{"formula": "Fe1 Mn2 Si1", "sg": "#216", "xc": "DFT (PBEsol)", "remark": "not the ground state; doubtful", "bulk modulus [GPa]": 256}
{"formula": "Yb2ScInO", "sg": "P4/mmm", "xc": "DFT (PBEsol)", "bulk modulus [GPa]": 81}
{"formula": "Hg3ZnSe4", "sg": "I-42m", "xc": "DFT (PBEsol)", "bulk modulus [GPa]": 55}
{"formula": "Ag1 Pd1 Sc2", "sg": "#123", "xc": "PET-OMAD-S (machine-learned potential)", "bulk modulus [GPa]": 97}
{"formula": "Cs3K3BrCl2I3", "sg": "Cm", "xc": "PET-OMAD-S (machine-learned potential)", "bulk modulus [GPa]": 12}
{"formula": "ReAlGe", "sg": "P4/nmm", "xc": "PET-OMAD-S (machine-learned potential)", "bulk modulus [GPa]": 190}
{"formula": "Cu1 Li1 Ti4", "sg": "#65", "xc": "DFT (PBEsol)", "bulk modulus [GPa]": 99}
{"formula": "Cu1 Nb1 Rh2", "sg": "#123", "xc": "DFT (PBEsol)", "bulk modulus [GPa]": 246}
{"formula": "Ca2 Cs1 P2 Rb1", "sg": "#99", "xc": "PET-OMat-S (machine-learned potential)", "bulk modulus [GPa]": 22}
{"formula": "Ba1 Co1 O6 Si1", "sg": "#149", "xc": "SevenNet-l3i5 (machine-learned potential)", "remark": "not the ground state", "bulk modulus [GPa]": 83}
{"formula": "Al1 Ga1 Se3", "sg": "#155", "xc": "PET-OMAD-S (machine-learned potential)", "bulk modulus [GPa]": 75}
{"formula": "La4SeS3At4", "sg": "Cm", "xc": "rVV10", "bulk modulus [GPa]": 27}